Computed values

GGA-PBEsol run on Mg₅S₄Te (I4̄m2, tetragonal), +1% (001) biaxial strain finished: average volume per atom = 25 Å3/atom
r²SCAN-L run on Cr8AlIn (P-1) (remark: not the ground state; doubtful) finished: average volume per atom = 12 Å3/atom
HSE06 hybrid DFT run on MgAg₅ intermetallic (F4̄3m, cubic) finished: average volume per atom = 19 Å3/atom
optPBE-vdW run on Hf₂V₃Co intermetallic (R3̄m, rhombohedral), [112̄0] axis strained uniaxially by +2% finished: average volume per atom = 16 Å3/atom
r2SCAN meta-GGA run on Na₂Te₅ (sodium telluride) (C2/m, monoclinic) finished: average volume per atom = 34 Å3/atom
r²SCAN+rVV10 run on PbZn₃Te₄ (lead zinc telluride) (R3m, rhombohedral) finished: average volume per atom = 32 Å3/atom
SevenNet-l3i5 (machine-learned potential) run on LaPdAgGa₂ intermetallic (I4̄m2, tetragonal) finished: average volume per atom = 21 Å3/atom
HSE06 hybrid DFT run on Sc₆AlN₇ (scandium aluminum nitride) (Immm, orthorhombic) finished: average volume per atom = 11 Å3/atom
r2SCAN meta-GGA run on CaO₂ (calcium oxide) (Cmcm, orthorhombic), -3% (001) biaxial strain finished: average volume per atom = 13 Å3/atom
DFT-LDA run on WPt5 (P-62m) finished: average volume per atom = 15 Å3/atom
DFT-LDA run on RbNa₂YCl₆ (rubidium sodium yttrium chloride) (R3, rhombohedral) finished: average volume per atom = 26 Å3/atom
DFT-LDA run on Mg₂AuGaS₄ (magnesium gold gallium sulfide) (I4̄2m, tetragonal) finished: average volume per atom = 21 Å3/atom
HSE06+D3(BJ) run on Nb₄Se₃S₅ (Cm, monoclinic) finished: average volume per atom = 19 Å3/atom
DFT-LDA run on SrPdSb (strontium palladium antimonide) (P6̄m2, hexagonal) finished: average volume per atom = 25 Å3/atom
SevenNet-l3i5 (machine-learned potential) run on ZrNbO4F (P2221) finished: average volume per atom = 14 Å3/atom
r2SCAN meta-GGA run on W₃Ta intermetallic (R3̄m, rhombohedral) finished: average volume per atom = 16 Å3/atom